Simulation summary

[HSE06] S1 Se1 Te2 Zn4 in Cm, ε = +3% along [010], all other strain components zero: average distance from each atom to its closest neighbor = 2.478 angstrom, distance from tellurium to the closest atom in its first coordination shell = 2.606 angstrom, distance from tellurium to the furthest atom in its first coordination sphere = 2.677 angstrom
[N12] Ge2 Ir1 La1 Pd1 in I-4m2: average volume per atom = 18.4 A^3/atom
[LDA] Ca1 Mg2 Sb2 in P-3m1, +3% isotropic strain within the (0001) plane: m_e* = 0.29 m_0
[PBEsol] Cd3 Mg2 Se1 Te4 in R3m, ε_biax = +2.4% in the (10-10) plane, all other strains zero: elastic strain energy = 10.22 meV per atom, ⟨σ_∥⟩ (tension positive) = 1.998 GPa